Calculated properties

rhombohedral FOY (space group R-3m) by DFT (r2SCAN) → r2SCAN electronic dielectric constant 3.24
O5SrZn4 (space group Amm2) by DFT (r2SCAN) → r2SCAN electronic dielectric constant 4.06